{"compound": "La5Ga2", "space_group": "C2/c", "method": "r2SCAN+D3(BJ)", "density of states within about 0.4 eV of the Fermi level [states/eV per atom]": 1.086}
{"compound": "MoPt2-type WPt2", "method": "r2SCAN", "density of states within about 0.4 eV of the Fermi level [states/eV per atom]": 0.501}